First-principles data

Task: estimate the r2SCAN+rVV10 result for PtPdCu6 (P4/mmm).
Answer: volume 12.3 Å³/atom

Q: What does DFT-r2SCAN give for TaMo5 (P2/m) (+2% uniaxial strain along [100])?
A: The volume is 16.1 Å³/atom.